Computed values

At the WC level, a neutral C monovacancy (4-fold site) in hexagonal InAl3C3 [P-6m2, #187] (28 atoms per supercell, pure elements as reference) (remark: doubtful: it includes the strain energy of another functional's geometry) shows an E_form of -1.2 eV.
At the PET-OMat-S+D3(BJ) (machine-learned potential) level, a neutral Se monovacancy (site 2 of 3) in trigonal Ga4TeSe3 [P3m1, #156] (32 atoms per supercell, pure elements as reference) shows an E_form of 2.9 eV.
At the MACE-MPA-0 (machine-learned potential) level, a neutral Cu monovacancy (6-fold site) in tetragonal Ba2YCu3O8 [P4/mmm, #123] (28 atoms per supercell, pure elements as reference) shows an E_form of 3.3 eV.
At the PBE level, a neutral N monovacancy (site 3 of 4) in trigonal ZnIn6GeN8 [P3m1, #156] (32 atoms per supercell, pure elements as reference) shows an E_form of 0.7 eV.
At the PBE level, a neutral N monovacancy in rock-salt HfN (32-atom supercell, N-rich conditions) shows an E_form of 3.1 eV.
At the LAK level, a neutral Co monovacancy (12-fold site) in hexagonal Co2Al5 [P63/mmc, #194] (28-atom supercell, Al-rich conditions) (remark: doubtful: it includes the strain energy of another functional's geometry) shows an E_form of 0.8 eV.
According to PBEsol, a neutral Pb-on-Te antisite defect in rhombohedral PbCdSeTe [R3m, #160] (28 atoms per supercell, pure elements as reference) (remark: doubtful: it includes the strain energy of another functional's geometry) has an E_form of 1.9 eV.
According to SevenNet-0 (machine-learned potential), a neutral Ru monovacancy (next to 8 Al and 2 Co) in tetragonal Ru2CoCuAl8 [P4/mmm, #123] (24 atoms per supercell, pure elements as reference) has an E_form of 1.8 eV.
According to r²SCAN, a neutral Ge monovacancy in zinc-blende SiGe [F-43m, #216] (54-atom supercell, Ge-rich conditions) (remark: doubtful) has an E_form of 3.4 eV.
According to MACE-MPA-0 (machine-learned potential), a neutral Zr vacancy in ZrNbO4 [P-4m2] (24-atom cell, from the pure elements) has an E_form of 4.9 eV.
At the PBEsol level, a neutral Al monovacancy (site 1 of 3) in rhombohedral GaAl3O6 [R3, #146] (40 atoms per supercell, pure elements as reference) (remark: doubtful) shows an E_form of 12.2 eV.
At the PBE level, a neutral Ti vacancy in cubic SrTiO3 [Pm-3m] (40-atom cell, from the pure elements) shows an E_form of 14.5 eV.